Relaxed structures from a DFT study of F on C's site at the C core of the basal 90° Shockley partial in SiC (P63mc)

They can include metastable forms and reference structures, such as a clean host or a free molecule. Learned potentials proposed many of the starting structures, and made any amorphous part.

The defect in the dipole's cell (C447FSi448, charge -1), relaxed in r2SCAN:
896
Lattice="19.5304 -20.1947 -1.4829 17.7455 20.1947 1.5496 0 0 12.3107" pbc="T T T"
C 19.093 -17.973 -0.008
Si 20.897 -17.351 -0.001
C 20.983 -15.454 0.015
C 15.687 -15.426 -0.003
Si 17.463 -14.805 0.007
Si 22.779 -14.834 0.021
C 17.499 -12.91 0.023
C 22.816 -12.924 0.038
Si 15.737 -12.278 0.019
Si 21.043 -12.292 0.033
C 10.43 -10.414 0.019
C 15.737 -10.398 0.031
C 21.053 -10.395 0.045
Si 13.964 -9.779 0.027
Si 19.274 -9.764 0.041
C 8.65 -7.951 0.006
C 13.943 -7.9 0.036
Si 10.419 -7.348 0.021
Si 15.698 -7.261 0.046
C 10.418 -5.497 0.028
C 31.806 -5.319 0.035
Si 6.897 -4.926 -0.015
Si 28.177 -4.578 0.04
C 6.911 -3.12 -0.023
C 33.723 -2.815 0.008
C 28.165 -2.604 0.006
Si 5.285 -2.291 -0.027
Si 31.958 -2.152 -0.012
Si 26.388 -12.319 0.052
C 26.399 -10.399 0.057
Si 24.619 -9.752 0.055
C 19.253 -7.867 0.054
C 24.615 -7.834 0.066
C 29.97 -7.827 0.055
Si 21.024 -7.235 0.062
Si 26.398 -7.181 0.069
C 15.649 -5.377 0.062
C 20.972 -5.342 0.079
C 26.382 -5.259 0.081
Si 12.159 -4.832 0.05
Si 17.397 -4.73 0.072
Si 22.74 -4.696 0.09
C 12.149 -2.967 0.073
C 17.286 -2.838 0.089
C 22.625 -2.802 0.118
Si 10.407 -2.436 0.072
Si 15.489 -2.223 0.086
Si 20.799 -2.189 0.105
Si 26.225 -2.077 0.131
C 8.464 -1.011 0.102
C 9.967 -0.626 0.137
C 15.259 -0.338 0.106
C 20.583 -0.305 0.123
Si 13.423 0.271 0.122
Si 18.778 0.321 0.105
Si 24.049 0.369 0.188
C 25.841 -0.221 0.299
Si 7.252 0.282 0.441
C 29.612 -0.196 1.309
Si 7.917 -2.442 1.35
Si 31.402 0.385 1.435
Si 18.24 -17.336 1.531
C 18.326 -15.443 1.546
Si 14.833 -14.778 1.538
Si 7.769 -7.359 1.548
C 7.784 -5.513 1.532
C 4.388 -2.895 1.508
C 30.99 -2.761 1.539
Si 2.671 -2.224 1.496
Si 34.654 -2.188 1.545
Si 29.203 -2.052 1.506
C 2.833 -0.327 1.481
C 34.854 -0.294 1.511
Si 4.628 0.276 1.477
Si 36.655 0.329 1.533
C 4.914 2.181 1.493
C 31.581 2.274 1.507
Si 6.757 2.818 1.508
Si 33.356 2.88 1.526
Si 28.165 3.022 1.528
C 6.808 4.709 1.521
C 28.179 4.87 1.543
Si 29.948 5.452 1.544
Si 10.429 10.436 1.545
C 15.795 12.306 1.537
C 21.086 12.266 1.546
Si 17.58 12.928 1.537
Si 22.856 12.864 1.549
Si 12.239 12.973 1.533
C 22.874 14.716 1.537
C 17.631 14.818 1.523
Si 19.422 15.446 1.523
Si 14.092 15.483 1.515
C 19.525 17.338 1.507
Si 17.789 17.991 1.498
C 23.651 -15.467 1.565
Si 20.111 -14.816 1.555
C 14.857 -12.895 1.555
C 20.152 -12.915 1.57
C 25.486 -12.934 1.591
Si 13.092 -12.271 1.552
Si 18.384 -12.287 1.565
Si 23.71 -12.295 1.583
C 13.088 -10.405 1.563
C 18.389 -10.397 1.577
C 23.724 -10.389 1.591
Si 11.313 -9.802 1.56
Si 16.615 -9.767 1.573
Si 21.942 -9.758 1.588
Si 27.29 -9.751 1.599
C 11.301 -7.94 1.565
C 16.59 -7.878 1.584
C 21.929 -7.853 1.6
C 27.294 -7.821 1.605
Si 13.056 -7.301 1.579
Si 18.354 -7.246 1.593
Si 23.707 -7.213 1.607
Si 29.077 -7.173 1.593
C 13.026 -5.432 1.596
C 18.299 -5.358 1.609
C 23.667 -5.313 1.624
C 29.088 -5.238 1.581
Si 9.55 -4.923 1.575
Si 14.757 -4.755 1.604
Si 20.057 -4.717 1.62
Si 30.919 -4.662 1.571
Si 25.446 -4.648 1.63
C 9.599 -3.096 1.597
C 14.664 -2.862 1.626
C 19.941 -2.824 1.64
Si 12.876 -2.27 1.627
Si 18.132 -2.204 1.63
C 17.927 -0.318 1.64
Si 16.109 0.305 1.637
C 10.487 2.076 1.609
C 15.946 2.199 1.617
C 21.254 2.228 1.632
C 26.429 2.39 1.637
Si 12.293 2.757 1.609
Si 17.707 2.835 1.618
Si 22.99 2.877 1.638
C 12.236 4.665 1.585
C 17.62 4.724 1.599
C 22.925 4.761 1.607
Si 8.625 5.289 1.556
Si 14.021 5.326 1.587
Si 19.384 5.364 1.6
Si 24.666 5.433 1.595
C 8.638 7.221 1.553
C 13.993 7.236 1.571
C 19.343 7.256 1.581
C 24.646 7.302 1.577
C 29.955 7.32 1.561
Si 12.205 7.862 1.563
Si 17.561 7.878 1.575
Si 22.871 7.896 1.579
Si 28.181 7.924 1.562
C 12.207 9.776 1.55
C 17.55 9.767 1.559
C 22.857 9.765 1.565
Si 15.776 10.405 1.553
Si 21.084 10.389 1.561
Si 26.399 10.384 1.565
C 25.353 -2.748 1.667
Si 23.491 -2.159 1.662
C 12.539 -0.389 1.669
C 23.223 -0.28 1.712
Si 10.624 0.162 1.714
Si 21.425 0.337 1.666
Si 26.622 0.545 1.881
Si 7.194 0.343 2.814
Si 28.827 0.549 2.813
Si 6.93 -4.835 3.039
C 7.009 -2.945 2.968
Si 5.298 -2.252 3.021
C 5.433 -0.357 3.022
C 32.22 -0.264 2.989
Si 2.019 0.316 3.024
Si 34.017 0.347 3.041
C 2.221 2.211 3.027
C 29.005 2.395 3.047
Si 4.038 2.827 3.034
C 16.874 17.358 3.042
C 19.091 -17.971 3.072
Si 20.893 -17.348 3.086
C 20.98 -15.452 3.096
C 15.687 -15.426 3.075
Si 17.463 -14.805 3.086
Si 22.776 -14.831 3.109
C 17.5 -12.91 3.101
C 22.815 -12.922 3.12
Si 15.737 -12.278 3.097
Si 21.043 -12.291 3.114
Si 26.388 -12.316 3.137
C 10.431 -10.414 3.098
C 15.737 -10.399 3.109
C 21.053 -10.394 3.123
C 26.399 -10.397 3.138
Si 13.964 -9.78 3.106
Si 19.274 -9.764 3.119
Si 24.619 -9.751 3.134
C 8.65 -7.954 3.092
C 13.944 -7.904 3.116
C 19.252 -7.867 3.131
C 24.615 -7.833 3.144
C 29.97 -7.826 3.133
Si 10.42 -7.354 3.107
Si 15.699 -7.262 3.125
Si 21.024 -7.234 3.14
Si 26.398 -7.181 3.147
C 10.412 -5.508 3.121
C 15.651 -5.378 3.14
C 31.805 -5.319 3.113
Si 12.138 -4.819 3.133
Si 17.397 -4.73 3.149
Si 28.177 -4.578 3.118
C 33.721 -2.815 3.088
C 28.165 -2.603 3.083
Si 31.957 -2.152 3.067
C 7.63 2.198 3.058
C 13.246 2.165 3.149
C 34.197 2.238 3.065
Si 9.518 2.69 3.123
Si 15.021 2.813 3.148
Si 30.765 2.943 3.053
C 9.525 4.629 3.108
C 14.939 4.706 3.13
C 20.281 4.737 3.143
C 25.547 4.833 3.135
C 30.811 4.816 3.079
Si 5.921 5.349 3.064
Si 11.318 5.293 3.116
Si 16.713 5.351 3.132
Si 22.035 5.382 3.141
Si 27.302 5.468 3.092
C 11.312 7.219 3.103
C 16.674 7.249 3.116
C 21.999 7.267 3.121
C 27.297 7.328 3.1
Si 9.531 7.865 3.092
Si 14.886 7.87 3.108
Si 20.222 7.882 3.118
Si 25.522 7.915 3.113
C 9.537 9.788 3.085
C 14.882 9.769 3.093
C 20.206 9.762 3.104
C 25.514 9.773 3.107
Si 13.104 10.415 3.087
Si 18.437 10.401 3.096
Si 23.738 10.383 3.104
C 13.123 12.326 3.074
C 18.45 12.293 3.08
C 23.739 12.251 3.091
Si 14.916 12.942 3.073
Si 20.227 12.912 3.081
C 14.966 14.837 3.058
C 20.271 14.796 3.068
Si 22.05 15.408 3.068
Si 16.768 15.462 3.059
C 20.972 -5.342 3.156
C 26.382 -5.259 3.159
Si 22.74 -4.696 3.167
C 12.084 -2.932 3.159
C 17.287 -2.837 3.167
C 22.626 -2.802 3.195
Si 10.31 -2.401 3.165
Si 15.49 -2.221 3.163
Si 20.8 -2.189 3.181
Si 26.226 -2.077 3.209
C 15.252 -0.336 3.175
C 20.585 -0.305 3.198
Si 13.408 0.27 3.19
Si 18.781 0.321 3.176
C 18.614 2.213 3.159
C 23.869 2.26 3.184
Si 20.363 2.851 3.165
Si 25.57 2.972 3.173
Si 24.05 0.369 3.266
C 9.835 -0.561 3.378
C 25.842 -0.221 3.376
C 8.253 -0.528 4.061
C 29.611 -0.196 4.388
Si 7.878 -2.357 4.493
Si 31.401 0.385 4.514
Si 18.24 -17.336 4.612
C 23.655 -15.472 4.649
C 18.325 -15.443 4.625
Si 14.832 -14.778 4.616
Si 20.111 -14.817 4.637
C 14.856 -12.895 4.633
C 20.151 -12.916 4.649
Si 13.092 -12.271 4.63
Si 18.384 -12.287 4.644
C 13.088 -10.405 4.642
Si 11.313 -9.803 4.64
C 11.303 -7.942 4.646
Si 7.764 -7.333 4.619
C 7.774 -5.474 4.6
Si 30.919 -4.662 4.649
C 4.422 -2.882 4.569
C 30.989 -2.761 4.618
Si 2.692 -2.218 4.574
Si 34.654 -2.188 4.624
Si 29.203 -2.052 4.584
C 2.859 -0.32 4.563
C 34.851 -0.294 4.587
Si 4.669 0.296 4.562
Si 36.65 0.33 4.613
C 4.912 2.195 4.573
C 31.581 2.274 4.586
Si 6.751 2.815 4.581
Si 33.356 2.88 4.605
Si 28.165 3.022 4.606
C 6.807 4.711 4.609
C 28.178 4.87 4.621
Si 8.624 5.293 4.636
Si 29.948 5.452 4.622
C 8.638 7.224 4.632
C 13.995 7.239 4.649
C 29.955 7.32 4.638
Si 12.207 7.864 4.64
Si 28.181 7.924 4.64
C 12.207 9.778 4.628
C 17.55 9.768 4.637
C 22.857 9.765 4.645
Si 10.429 10.437 4.623
Si 15.776 10.406 4.63
Si 21.09 10.397 4.638
Si 26.398 10.382 4.647
C 15.795 12.307 4.615
C 21.098 12.281 4.623
Si 17.58 12.929 4.616
Si 22.872 12.889 4.624
Si 12.239 12.973 4.611
C 17.632 14.819 4.602
C 22.905 14.764 4.608
Si 19.422 15.447 4.604
Si 14.091 15.483 4.593
C 19.525 17.342 4.591
Si 17.786 17.991 4.581
C 17.961 19.888 4.562
C 25.489 -12.944 4.677
Si 23.713 -12.3 4.665
C 18.39 -10.397 4.655
C 23.726 -10.392 4.67
Si 16.615 -9.768 4.651
Si 21.943 -9.759 4.666
Si 27.291 -9.749 4.679
C 16.591 -7.878 4.662
C 21.929 -7.854 4.677
C 27.295 -7.82 4.683
Si 13.056 -7.298 4.655
Si 18.355 -7.247 4.671
Si 23.707 -7.213 4.685
Si 29.077 -7.173 4.671
C 13.024 -5.426 4.668
C 18.301 -5.359 4.686
C 23.667 -5.313 4.701
C 29.088 -5.238 4.659
Si 9.538 -4.9 4.654
Si 14.757 -4.755 4.68
Si 20.059 -4.717 4.697
Si 25.446 -4.648 4.708
C 9.553 -3.065 4.689
C 14.662 -2.862 4.698
C 19.944 -2.824 4.716
C 25.352 -2.748 4.744
Si 12.875 -2.264 4.702
Si 18.137 -2.204 4.705
Si 23.491 -2.158 4.739
C 17.936 -0.318 4.71
Si 16.125 0.307 4.7
Si 21.424 0.337 4.743
C 10.511 2.086 4.676
C 15.951 2.201 4.687
C 21.254 2.228 4.71
C 26.429 2.391 4.715
Si 12.308 2.767 4.679
Si 17.71 2.837 4.691
Si 22.99 2.877 4.716
C 12.242 4.672 4.66
C 17.622 4.725 4.674
C 22.925 4.761 4.685
Si 14.025 5.33 4.663
Si 19.385 5.365 4.677
Si 24.666 5.434 4.673
C 19.343 7.256 4.659
C 24.646 7.303 4.656
Si 17.562 7.879 4.652
Si 22.871 7.895 4.658
C 12.58 -0.38 4.754
C 23.223 -0.28 4.79
Si 10.693 0.179 4.831
Si 26.622 0.545 4.959
Si 7.469 0.233 5.812
Si 28.826 0.549 5.891
C 5.604 -0.355 6.026
Si 6.935 -4.822 6.133
C 7.016 -2.943 6.083
Si 5.323 -2.245 6.099
Si 31.957 -2.151 6.145
C 32.222 -0.264 6.069
Si 2.02 0.317 6.095
Si 34.02 0.347 6.122
C 7.691 2.117 6.067
C 2.228 2.213 6.106
C 34.197 2.238 6.144
C 29.005 2.395 6.125
Si 4.054 2.82 6.122
Si 30.764 2.943 6.131
C 14.966 14.838 6.136
C 20.282 14.803 6.144
Si 22.065 15.424 6.144
Si 16.769 15.462 6.138
C 16.874 17.358 6.121
C 19.095 -17.973 6.151
Si 20.901 -17.354 6.164
C 20.982 -15.456 6.175
C 15.686 -15.425 6.153
Si 17.462 -14.804 6.164
Si 22.779 -14.838 6.188
C 17.498 -12.91 6.179
C 22.815 -12.927 6.199
Si 15.737 -12.278 6.175
Si 21.043 -12.293 6.192
Si 26.391 -12.319 6.215
C 10.427 -10.409 6.176
C 15.737 -10.398 6.186
C 21.054 -10.395 6.201
C 26.401 -10.399 6.216
Si 13.964 -9.778 6.183
Si 19.274 -9.765 6.197
Si 24.62 -9.753 6.212
C 8.644 -7.934 6.166
C 13.944 -7.9 6.193
C 19.253 -7.867 6.208
C 24.616 -7.834 6.222
C 29.971 -7.826 6.211
Si 10.419 -7.344 6.182
Si 15.7 -7.261 6.202
Si 21.025 -7.235 6.218
Si 26.398 -7.181 6.225
C 10.413 -5.494 6.194
C 15.652 -5.379 6.216
C 20.973 -5.343 6.233
C 26.382 -5.258 6.237
C 31.806 -5.319 6.191
Si 12.146 -4.819 6.209
Si 17.4 -4.731 6.226
Si 22.741 -4.696 6.245
Si 28.176 -4.578 6.195
C 12.103 -2.941 6.234
C 17.293 -2.839 6.241
C 33.722 -2.814 6.166
C 28.165 -2.603 6.161
Si 10.341 -2.409 6.245
Si 15.5 -2.223 6.235
C 15.297 -0.336 6.24
Si 13.488 0.28 6.245
C 13.273 2.175 6.217
C 18.612 2.214 6.236
Si 9.563 2.7 6.183
Si 15.038 2.822 6.221
Si 20.362 2.851 6.243
C 9.537 4.633 6.182
C 14.949 4.713 6.205
C 20.281 4.737 6.22
C 25.547 4.833 6.213
C 30.81 4.817 6.157
Si 5.93 5.331 6.154
Si 11.329 5.301 6.192
Si 16.719 5.355 6.208
Si 22.034 5.383 6.219
Si 27.301 5.469 6.17
C 11.316 7.224 6.181
C 16.677 7.252 6.193
C 21.999 7.268 6.2
C 27.296 7.329 6.178
Si 9.533 7.866 6.17
Si 14.89 7.874 6.185
Si 20.223 7.885 6.196
Si 25.521 7.917 6.192
C 9.538 9.789 6.163
C 14.883 9.772 6.17
C 20.208 9.767 6.18
C 25.512 9.776 6.187
Si 13.106 10.417 6.164
Si 18.439 10.403 6.173
Si 23.739 10.391 6.181
C 13.123 12.328 6.152
C 18.455 12.297 6.157
C 23.74 12.262 6.166
Si 14.916 12.943 6.151
Si 20.233 12.919 6.159
C 22.626 -2.802 6.272
Si 20.801 -2.19 6.259
Si 26.225 -2.077 6.287
C 20.584 -0.306 6.275
Si 18.78 0.321 6.253
Si 24.048 0.369 6.344
C 23.868 2.259 6.262
Si 25.57 2.972 6.251
C 9.976 -0.573 6.468
C 25.841 -0.221 6.454
C 8.449 -0.532 7.142
C 29.611 -0.196 7.466
C 4.438 -2.89 7.641
Si 7.895 -2.343 7.623
Si 2.713 -2.211 7.643
C 2.884 -0.321 7.591
Si 4.756 0.266 7.632
Si 31.401 0.385 7.592
C 4.958 2.17 7.644
Si 6.815 2.712 7.646
C 17.959 19.889 7.632
Si 18.24 -17.337 7.687
C 18.325 -15.443 7.702
Si 14.832 -14.777 7.694
Si 20.11 -14.818 7.712
C 25.494 -12.962 7.746
C 14.856 -12.894 7.71
C 20.15 -12.917 7.726
Si 13.091 -12.27 7.708
Si 18.384 -12.287 7.721
Si 23.717 -12.307 7.739
C 13.088 -10.404 7.718
C 18.39 -10.397 7.732
C 23.728 -10.397 7.747
Si 11.313 -9.8 7.716
Si 16.615 -9.768 7.728
Si 21.945 -9.761 7.743
C 11.303 -7.938 7.721
C 16.592 -7.878 7.739
Si 7.763 -7.319 7.703
Si 13.056 -7.294 7.733
Si 18.356 -7.247 7.748
Si 29.078 -7.172 7.749
C 7.774 -5.456 7.693
C 13.026 -5.421 7.748
C 29.088 -5.238 7.737
Si 9.542 -4.894 7.735
Si 30.919 -4.662 7.726
C 30.989 -2.761 7.696
Si 34.658 -2.188 7.7
Si 29.202 -2.052 7.662
C 34.859 -0.294 7.667
Si 36.664 0.328 7.692
C 10.573 2.11 7.734
C 31.58 2.274 7.664
Si 12.347 2.791 7.748
Si 33.355 2.88 7.683
Si 28.164 3.022 7.684
C 6.839 4.648 7.682
C 12.261 4.689 7.736
C 28.178 4.87 7.699
Si 8.637 5.287 7.712
Si 14.038 5.34 7.739
Si 29.947 5.453 7.699
C 8.641 7.22 7.708
C 14.001 7.245 7.726
C 19.344 7.258 7.737
C 24.645 7.303 7.734
C 29.953 7.322 7.716
Si 12.212 7.87 7.717
Si 17.563 7.881 7.73
Si 22.871 7.899 7.736
Si 28.179 7.927 7.718
C 12.209 9.781 7.705
C 17.552 9.77 7.715
C 22.858 9.77 7.722
Si 10.43 10.438 7.701
Si 15.777 10.408 7.708
Si 21.091 10.401 7.716
Si 26.395 10.394 7.723
C 15.797 12.308 7.692
C 21.101 12.285 7.7
Si 17.583 12.931 7.694
Si 22.874 12.897 7.701
Si 12.239 12.974 7.689
C 17.637 14.82 7.679
C 22.912 14.768 7.684
Si 14.092 15.483 7.671
Si 19.43 15.45 7.681
C 19.538 17.342 7.663
Si 17.796 17.993 7.656
Si 27.292 -9.75 7.755
C 21.93 -7.856 7.755
C 27.295 -7.82 7.76
Si 23.708 -7.214 7.763
C 18.302 -5.359 7.763
C 23.667 -5.314 7.779
Si 14.762 -4.756 7.757
Si 20.06 -4.717 7.774
Si 25.445 -4.648 7.786
C 9.564 -3.067 7.761
C 14.678 -2.866 7.774
C 19.945 -2.824 7.794
C 25.352 -2.748 7.822
Si 12.901 -2.266 7.772
Si 18.139 -2.204 7.783
Si 23.49 -2.159 7.817
C 12.711 -0.376 7.795
C 17.938 -0.319 7.792
Si 10.928 0.206 7.836
Si 16.13 0.308 7.786
Si 21.422 0.337 7.822
C 15.95 2.202 7.769
C 21.252 2.228 7.788
C 26.429 2.39 7.792
Si 17.71 2.837 7.772
Si 22.989 2.877 7.794
C 17.623 4.726 7.753
C 22.924 4.761 7.762
Si 19.385 5.366 7.755
Si 24.665 5.434 7.751
C 23.221 -0.28 7.868
Si 26.621 0.545 8.037
Si 8.365 0.265 8.862
Si 28.826 0.549 8.969
C 5.376 -0.424 9.134
C 32.222 -0.264 9.145
C 19.097 -17.974 9.223
Si 20.903 -17.356 9.231
C 20.983 -15.457 9.247
C 15.686 -15.425 9.23
Si 17.462 -14.805 9.241
C 8.65 -7.944 9.236
Si 6.95 -4.774 9.239
C 33.722 -2.815 9.242
C 28.164 -2.603 9.239
Si 5.308 -2.222 9.195
Si 31.958 -2.151 9.222
Si 2.075 0.301 9.165
Si 34.021 0.347 9.197
C 7.85 2.083 9.151
C 2.246 2.201 9.179
C 34.197 2.238 9.221
C 29.005 2.395 9.202
Si 4.076 2.796 9.185
Si 30.764 2.944 9.209
C 4.134 4.707 9.204
C 30.81 4.817 9.234
Si 5.944 5.301 9.217
Si 27.301 5.469 9.248
Si 9.536 7.863 9.248
C 9.539 9.788 9.24
C 14.884 9.773 9.249
Si 13.106 10.417 9.243
C 13.124 12.328 9.23
C 18.457 12.298 9.235
C 23.741 12.27 9.245
Si 14.917 12.944 9.228
Si 20.235 12.922 9.237
C 14.968 14.838 9.213
C 20.287 14.804 9.221
Si 22.072 15.43 9.219
Si 16.772 15.463 9.214
C 16.88 17.359 9.196
Si 22.78 -14.84 9.255
C 17.499 -12.91 9.256
C 22.815 -12.93 9.271
Si 15.737 -12.278 9.252
Si 21.044 -12.294 9.267
Si 26.392 -12.322 9.285
C 10.429 -10.412 9.252
C 15.737 -10.399 9.264
C 21.054 -10.396 9.278
C 26.401 -10.4 9.29
Si 13.964 -9.779 9.26
Si 19.275 -9.765 9.275
Si 24.621 -9.754 9.288
C 13.946 -7.903 9.268
C 19.253 -7.867 9.287
C 24.616 -7.835 9.299
C 29.971 -7.826 9.288
Si 10.42 -7.344 9.258
Si 15.7 -7.262 9.279
Si 21.025 -7.235 9.295
Si 26.398 -7.181 9.302
C 10.413 -5.497 9.269
C 15.655 -5.38 9.293
C 20.972 -5.343 9.312
C 26.382 -5.259 9.315
C 31.806 -5.319 9.268
Si 12.137 -4.804 9.284
Si 17.401 -4.731 9.303
Si 22.74 -4.696 9.323
Si 28.176 -4.578 9.273
C 7.058 -2.861 9.258
C 12.085 -2.913 9.303
C 17.296 -2.839 9.32
Si 10.312 -2.339 9.294
Si 15.505 -2.222 9.315
Si 20.799 -2.19 9.338
C 10.08 -0.436 9.337
C 15.297 -0.335 9.334
Si 18.778 0.321 9.336
C 13.265 2.174 9.308
C 18.611 2.213 9.317
C 23.868 2.259 9.339
Si 9.642 2.758 9.265
Si 15.035 2.821 9.306
Si 20.361 2.851 9.322
Si 25.57 2.972 9.328
C 9.569 4.662 9.257
C 14.948 4.713 9.286
C 20.281 4.737 9.299
C 25.546 4.833 9.291
Si 11.349 5.318 9.271
Si 16.719 5.355 9.288
Si 22.034 5.383 9.297
C 11.324 7.233 9.258
C 16.677 7.252 9.271
C 21.999 7.268 9.277
C 27.295 7.33 9.255
Si 14.891 7.875 9.264
Si 20.223 7.886 9.273
Si 25.521 7.919 9.268
C 20.209 9.769 9.258
C 25.512 9.779 9.261
Si 18.439 10.405 9.251
Si 23.74 10.397 9.259
C 22.625 -2.802 9.351
Si 26.225 -2.077 9.365
C 20.583 -0.306 9.356
Si 13.486 0.279 9.35
Si 24.048 0.369 9.422
C 25.84 -0.221 9.532
F 7.641 -0.418 10.157
C 29.612 -0.196 10.543
C 4.41 -2.9 10.74
Si 2.698 -2.216 10.73
Si 29.203 -2.052 10.739
C 2.881 -0.327 10.734
C 34.86 -0.294 10.74
Si 4.746 0.246 10.674
Si 31.402 0.385 10.669
C 4.963 2.152 10.718
C 31.58 2.274 10.741
Si 6.826 2.672 10.718
C 6.844 4.627 10.744
Si 14.092 15.483 10.748
C 19.543 17.344 10.736
Si 17.803 17.992 10.73
C 17.99 19.887 10.71
Si 18.242 -17.337 10.762
C 23.66 -15.481 10.791
C 18.326 -15.444 10.778
Si 14.832 -14.778 10.771
Si 20.112 -14.819 10.786
C 25.491 -12.952 10.814
C 14.856 -12.895 10.788
C 20.151 -12.917 10.802
Si 13.092 -12.271 10.785
Si 18.384 -12.287 10.798
Si 23.715 -12.303 10.812
C 13.088 -10.405 10.796
C 18.39 -10.397 10.81
C 23.727 -10.394 10.824
Si 11.313 -9.802 10.793
Si 16.615 -9.768 10.806
Si 21.944 -9.76 10.821
Si 27.291 -9.751 10.832
C 11.304 -7.941 10.796
C 16.591 -7.878 10.818
C 21.93 -7.855 10.833
C 27.295 -7.821 10.837
Si 7.77 -7.343 10.77
Si 13.057 -7.298 10.805
Si 18.355 -7.247 10.827
Si 23.708 -7.214 10.84
Si 29.077 -7.173 10.826
C 7.785 -5.493 10.763
C 13.028 -5.427 10.814
C 18.301 -5.359 10.842
C 29.088 -5.238 10.814
Si 9.541 -4.886 10.8
Si 14.761 -4.755 10.831
Si 30.919 -4.662 10.804
C 9.587 -3.044 10.832
C 14.675 -2.863 10.846
C 30.99 -2.761 10.773
Si 12.893 -2.265 10.847
Si 34.658 -2.188 10.775
Si 36.666 0.327 10.76
C 10.54 2.106 10.844
Si 12.324 2.777 10.846
Si 33.356 2.88 10.759
Si 28.164 3.022 10.761
C 12.254 4.68 10.818
C 17.621 4.725 10.832
C 22.924 4.761 10.84
C 28.178 4.87 10.776
Si 8.636 5.278 10.789
Si 14.032 5.335 10.821
Si 19.384 5.365 10.833
Si 24.666 5.434 10.828
Si 29.948 5.452 10.777
C 8.64 7.215 10.786
C 13.999 7.242 10.804
C 19.343 7.256 10.813
C 24.645 7.303 10.81
C 29.954 7.321 10.794
Si 12.211 7.868 10.798
Si 17.562 7.879 10.808
Si 22.871 7.898 10.812
Si 28.18 7.926 10.795
C 12.209 9.78 10.785
C 17.551 9.769 10.792
C 22.858 9.768 10.798
Si 10.43 10.437 10.779
Si 15.777 10.407 10.786
Si 21.092 10.403 10.794
Si 26.398 10.389 10.797
C 15.797 12.308 10.77
C 21.105 12.289 10.779
Si 17.582 12.931 10.77
Si 22.88 12.908 10.782
Si 12.239 12.973 10.767
C 17.637 14.821 10.755
C 22.921 14.788 10.769
Si 19.431 15.452 10.756
C 23.666 -5.313 10.857
Si 20.058 -4.717 10.853
Si 25.445 -4.648 10.863
C 19.943 -2.824 10.873
C 25.352 -2.748 10.9
Si 18.136 -2.204 10.865
Si 23.49 -2.159 10.895
C 12.623 -0.379 10.889
C 17.933 -0.319 10.877
C 23.222 -0.28 10.946
Si 10.769 0.189 10.914
Si 16.121 0.306 10.876
Si 21.423 0.337 10.901
C 15.947 2.2 10.853
C 21.253 2.228 10.866
C 26.429 2.391 10.87
Si 17.708 2.836 10.852
Si 22.989 2.877 10.871
Si 7.909 -2.325 10.965
Si 26.622 0.545 11.114
Si 28.826 0.549 12.046
C 32.224 -0.264 12.222
Si 2.022 0.312 12.242
Si 4.063 2.809 12.249
C 5.518 -0.394 12.288
Si 34.023 0.346 12.272
C 7.681 2.101 12.305
C 2.233 2.207 12.254
C 34.198 2.237 12.297
C 29.005 2.395 12.28
Si 30.764 2.943 12.286
C 9.531 4.621 12.341
C 30.81 4.817 12.312
Si 5.936 5.318 12.275
Si 11.323 5.293 12.349
Si 27.301 5.469 12.325
C 11.314 7.219 12.335
C 16.675 7.25 12.349
C 27.296 7.329 12.333
Si 9.532 7.863 12.325
Si 14.888 7.872 12.343
Si 20.222 7.883 12.349
Si 25.522 7.917 12.345
C 9.538 9.787 12.317
C 14.883 9.771 12.327
C 20.207 9.764 12.332
C 25.513 9.776 12.338
Si 13.105 10.416 12.322
Si 18.438 10.402 12.328
Si 23.739 10.389 12.334
C 13.123 12.327 12.308
C 18.452 12.294 12.312
C 23.741 12.259 12.322
Si 14.917 12.943 12.306
Si 20.229 12.916 12.314
C 14.967 14.838 12.29
C 20.276 14.797 12.3
Si 22.058 15.417 12.305
Si 16.771 15.462 12.29
C 16.879 17.358 12.271
C 13.251 2.167 12.394
C 18.612 2.213 12.395
C 23.869 2.259 12.417
Si 9.543 2.679 12.357
Si 15.024 2.814 12.388
Si 20.362 2.851 12.399
Si 25.57 2.972 12.406
C 14.942 4.707 12.365
C 20.28 4.736 12.376
C 25.547 4.833 12.368
Si 16.714 5.351 12.367
Si 22.034 5.383 12.374
C 21.999 7.267 12.354
C 17.96 19.887 13.791
